(0001)-oriented wurtzite-phase ZnO, surface-hydroxylated to 5.6 bridging OH groups/nm², surface O atom (bonded to H and Zn, and to Si of the adsorbate; donating an H bond to O; 0.7 Å above the adsorbate-free surface's top heavy atom) beside intact adsorbed SiH2Cl2, at a coverage of 0.92/nm²
functional: r2SCAN ΔSCF on r2SCAN+rVV10 geometries
remark: its lab check passed, but had no case like this; the slab has an unscreened polarization field; the slab's own field lowers the top's lines by roughly 0.2 eV against the substrate's; at best metastable, as a reacted form is lower; a bond of the surface opens
core-level O 1s binding energy (from the vacuum level of the adsorbate-free surface, calibrated to one measured line): 534.89 eV
core-level O 1s binding-energy shift (relative to the substrate's own line): 1.62 eV
initial-state part of the O 1s shift (relative to the substrate's own line): 0.43 eV